Calculated properties

Compound; Case; Functional; Remark; Result
α-cristobalite SiO2(101) slab with single (Q3) silanols at a coverage of 4.9 nm⁻²; "C atom (in C6H19HfInN3O2; bonded to 3 H and N; 4.9 Å above the adsorbate-free surface's top heavy atom; one of 5 alike) of the adsorbed product of the step In-O-H* + Hf(NMe2)4 → In-O-Hf(NMe2)3* + HNMe2 (earlier: InMe3 binds at O-H and loses Me as CH4, then H2O replaces the grafted group's Me with OH, releasing CH4 (twice)), adsorbed at a surface density of 0.61 × 10¹⁴ per cm²"; HSE06 ΔSCF on r2SCAN+rVV10 geometries; "its lab check passed, but had no case like this; the product may have lower forms"; C 1s core-electron binding energy (CEBE) from the adsorbate-free substrate's vacuum level on a scale anchored to one measured line 291.86 eV
hydroxylated monoclinic HfO2(-111), with 2.3 terminal OH, 2.3 bridging OH and 2.3 H2O per nm²; "C atom (in C2H3O2; bonded to 3 H and C) of reacted acetic acid (split into C2H3O2 (on Hf) and H (on O)), coverage 0.76 per nm²"; HSE06 ΔSCF on r2SCAN+rVV10 geometries; "its lab check passed, but had no case like this; other products may be lower"; C 1s core-electron binding energy (CEBE) from the adsorbate-free substrate's vacuum level on a scale anchored to one measured line 290.30 eV
bare Ru(0001); C atom (bonded to 2 H and C, and to 3 Ru of the surface) of intact adsorbed (2,4-dimethylpentadienyl)(ethylcyclopentadienyl)ruthenium, coverage 0.99 per nm²; PBEsol ΔSCF on r2SCAN+rVV10 geometries; "its lab check passed, but had no case like this; partly dissociated, with a bond stretched by over 18%"; C 1s binding energy (referenced to the Fermi level, calibrated to one measured line) 284.92 eV
pristine TiN (100) facet; "C atom (bonded to 3 H and N; one of 8 alike) of intact adsorbed Zr(NMe2)4, adsorbed at a surface density of 0.86 × 10¹⁴ per cm²"; RPBE ΔSCF on r2SCAN+rVV10 geometries; "its lab check passed, but had no case like this; the hole is probably overscreened in this small cell"; C 1s binding energy (referenced to the Fermi level, calibrated to one measured line) 286.54 eV